Q: What does r2SCAN meta-GGA give for ZrRhPtGa (I-4m2)?
A: The permittivity at 633 nm (ε1) is 12 and the permittivity at 633 nm (ε2) is 27.

Task: estimate the r2SCAN meta-GGA result for ReGa3 (P42/mnm, tetragonal).
Answer: permittivity at 633 nm (ε1) 8.7 and permittivity at 633 nm (ε2) 8.9

Q: What does r2SCAN meta-GGA give for CaCu2GaAl (Imm2, orthorhombic)?
A: The permittivity at 633 nm (ε1) is -12 and the permittivity at 633 nm (ε2) is 9.6.

Task: estimate the r2SCAN meta-GGA result for CaAl11 (I41/amd, tetragonal).
Answer: permittivity at 633 nm (ε1) -41 and permittivity at 633 nm (ε2) 24

Task: estimate the r2SCAN meta-GGA result for Mo3RhB3 (Cmcm, orthorhombic).
Answer: permittivity at 633 nm (ε1) -3.9 and permittivity at 633 nm (ε2) 31

Q: What does r2SCAN meta-GGA give for Y3Pt2Sn3 (Cmcm, orthorhombic)?
A: The permittivity at 633 nm (ε1) is 3.0 and the permittivity at 633 nm (ε2) is 16.

Task: estimate the r2SCAN meta-GGA result for HfCoZn (Cmcm).
Answer: permittivity at 633 nm (ε1) 4.0 and permittivity at 633 nm (ε2) 24

Task: estimate the r2SCAN meta-GGA result for ZnGa5Bi (P4/mmm, tetragonal).
Answer: permittivity at 633 nm (ε1) -45 and permittivity at 633 nm (ε2) 23

Task: estimate the r2SCAN meta-GGA result for ThCr2Si2-type NdCo2Si2.
Answer: permittivity at 633 nm (ε1) -0.17 and permittivity at 633 nm (ε2) 13

Q: What does r2SCAN meta-GGA give for PdPt3Ga (Cmcm, orthorhombic)?
A: The permittivity at 633 nm (ε1) is -9.4 and the permittivity at 633 nm (ε2) is 24.

Task: estimate the r2SCAN+rVV10 result for NbTe2 (R3m).
Answer: permittivity at 633 nm (ε1) 14 and permittivity at 633 nm (ε2) 7.5

Task: estimate the r2SCAN+rVV10 result for AuIn2Te (Pmn21).
Answer: permittivity at 633 nm (ε1) -0.25 and permittivity at 633 nm (ε2) 23

Task: estimate the r2SCAN meta-GGA result for Ag6ZnSn (P-1).
Answer: permittivity at 633 nm (ε1) -18 and permittivity at 633 nm (ε2) 13

Q: What does r2SCAN meta-GGA give for CaYPtGa (Amm2, orthorhombic)?
A: The permittivity at 633 nm (ε1) is -9.2 and the permittivity at 633 nm (ε2) is 13.

Task: estimate the r2SCAN+rVV10 result for Ba2Ca2BiSbN (I4mm, tetragonal).
Answer: permittivity at 633 nm (ε1) 6.0 and permittivity at 633 nm (ε2) 1.2

Q: What does r2SCAN meta-GGA give for TaNiZn (P-62m, hexagonal)?
A: The permittivity at 633 nm (ε1) is 7.7 and the permittivity at 633 nm (ε2) is 26.

Task: estimate the r2SCAN meta-GGA result for Y2PdPt4Si3 (P-4m2, tetragonal).
Answer: permittivity at 633 nm (ε1) -2.8 and permittivity at 633 nm (ε2) 12

Q: What does r2SCAN meta-GGA give for NbRuPd (Cmcm)?
A: The permittivity at 633 nm (ε1) is 13 and the permittivity at 633 nm (ε2) is 39.

Task: estimate the r2SCAN+rVV10 result for K2CdSb2 (C2/m, monoclinic).
Answer: permittivity at 633 nm (ε1) 11 and permittivity at 633 nm (ε2) 7.1

Q: What does r2SCAN meta-GGA give for Mg5Ga (Amm2, orthorhombic)?
A: The permittivity at 633 nm (ε1) is -35 and the permittivity at 633 nm (ε2) is 16.

Q: What does r2SCAN meta-GGA give for BaRh2Ga5 (Immm, orthorhombic)?
A: The permittivity at 633 nm (ε1) is -5.8 and the permittivity at 633 nm (ε2) is 15.

Task: estimate the r2SCAN meta-GGA result for Sc4Pd2ZnGa (R-3m, rhombohedral).
Answer: permittivity at 633 nm (ε1) 0.33 and permittivity at 633 nm (ε2) 8.0

Task: estimate the r2SCAN+rVV10 result for Y4SbTe2S (P2/m, monoclinic).
Answer: permittivity at 633 nm (ε1) 2.1 and permittivity at 633 nm (ε2) 6.7

Q: What does r2SCAN meta-GGA give for AuNpN (P4/nmm, tetragonal)?
A: The permittivity at 633 nm (ε1) is 2.1 and the permittivity at 633 nm (ε2) is 18.